According to r²SCAN, the Y_In defect in InAlP2 (space group P-4m2) has a Bader charge of the Y atom in charge state 0 of 1.86 e.